According to DFT-r2SCAN, the Er_Hf defect in monoclinic HfO2 (charge -1) has a minimum principal value of the onsite force-constant tensor Φii of the erbium atom of 18.3 eV/Å², an intermediate principal value of the onsite force-constant tensor Φii of the erbium atom of 20.5 eV/Å² and a largest eigenvalue of the on-site force-constant matrix of Er of 21.4 eV/Å².